Computed values

[HSE06 hybrid DFT] MgCdSeTe [R3m]: lattice parameter a = 4.430 angstrom, lattice parameter c = 21.76 angstrom, ρ = 4.625 g/cm^3, mean nearest-neighbor separation = 2.686 angstrom, shortest Cd nearest-neighbour distance = 2.665 angstrom, longest Cd bond length in the first coordination shell = 2.787 angstrom
[HSE06+D3] C2H6ISb [Pbca]: lattice parameter a = 6.704 angstrom, lattice constant b = 10.87 angstrom, lattice parameter c = 16.77 angstrom, ρ = 3.031 g/cm^3, mean nearest-neighbor separation = 1.369 angstrom
[r2SCAN meta-GGA] Hg5Se4Te [P3m1]: lattice parameter a = 4.435 angstrom, lattice parameter c = 36.28 angstrom, ρ = 7.773 g/cm^3, mean nearest-neighbor separation = 2.697 angstrom, shortest Te nearest-neighbour distance = 2.796 angstrom, longest Te bond length in the first coordination shell = 2.856 angstrom
[HSE06 hybrid DFT] Tl2FeFCl3 [Immm] (remark: not the ground state): lattice parameter a = 4.024 angstrom, lattice constant b = 5.181 angstrom, lattice parameter c = 16.86 angstrom, ρ = 5.576 g/cm^3, mean nearest-neighbor separation = 2.585 angstrom
[GGA-PBEsol] SmFeGe [P4/nmm]: lattice parameter a = 4.086 angstrom, lattice parameter c = 6.703 angstrom, ρ = 8.274 g/cm^3, mean nearest-neighbor separation = 2.570 angstrom
[GGA-PBEsol] Ge2SeTe, isolated sheet, uniaxial Δa/a_0 = -1.5%, with a the shortest lattice vector: lattice parameter a = 3.994 angstrom, lattice constant b = 4.241 angstrom, mean nearest-neighbor separation = 2.595 angstrom, vertical height h between the lowest and highest atoms = 2.843 angstrom, shortest Te nearest-neighbour distance = 2.725 angstrom, longest Te bond length in the first coordination shell = 2.808 angstrom
[r2SCAN meta-GGA] CrRhNi2 [F222], (001)-plane biaxial strain: +2.4% (remark: doubtful): lattice parameter a = 5.231 angstrom, lattice constant b = 5.233 angstrom, lattice parameter c = 7.136 angstrom, ρ = 9.259 g/cm^3, mean nearest-neighbor separation = 2.570 angstrom, shortest Cr nearest-neighbour distance = 2.570 angstrom
[r2SCAN meta-GGA] Zr3Se [Cmcm], +1.5% strain applied along the [010] axis: lattice parameter a = 3.686 angstrom, lattice constant b = 10.47 angstrom, lattice parameter c = 8.690 angstrom, ρ = 6.982 g/cm^3, mean nearest-neighbor separation = 2.795 angstrom, shortest Se nearest-neighbour distance = 2.760 angstrom
[HSE06 hybrid DFT] Pb4ZnTe5 [C2/m]: lattice parameter a = 14.97 angstrom, lattice constant b = 4.552 angstrom, lattice parameter c = 11.15 angstrom, ρ = 7.788 g/cm^3, mean nearest-neighbor separation = 3.000 angstrom, β angle of the conventional unit cell = 120.7 °
[r2SCAN meta-GGA] Sc5GeSeS4 [C2/m], (010)-plane biaxial strain: +2.4%: lattice parameter a = 12.19 angstrom, lattice constant b = 5.221 angstrom, lattice parameter c = 7.699 angstrom, ρ = 3.607 g/cm^3, mean nearest-neighbor separation = 2.619 angstrom, shortest Se nearest-neighbour distance = 2.676 angstrom
[r2SCAN meta-GGA] TiTaNiCu2 [P4/nmm], (110)-plane biaxial strain: -3.6%: lattice parameter a = 3.119 angstrom, lattice parameter c = 13.45 angstrom, ρ = 10.54 g/cm^3, mean nearest-neighbor separation = 2.455 angstrom, shortest Ni nearest-neighbour distance = 2.410 angstrom, longest Ni bond length in the first coordination shell = 2.639 angstrom
[r2SCAN meta-GGA] GaB2As3 [P63mc], (0001)-plane biaxial strain: -1%: lattice parameter a = 3.529 angstrom, lattice parameter c = 18.05 angstrom, ρ = 5.393 g/cm^3, mean nearest-neighbor separation = 2.134 angstrom, shortest As nearest-neighbour distance = 2.076 angstrom, longest As bond length in the first coordination shell = 2.426 angstrom